{"formula": "rock-salt NbC", "sg": "Fm-3m", "case": "at 10 GPa", "xc": "r²SCAN", "remark": "doubtful: it includes the strain energy of another functional's geometry", "enthalpy difference with respect to the zincblende (ZB) structure [meV per atom]": -682.1}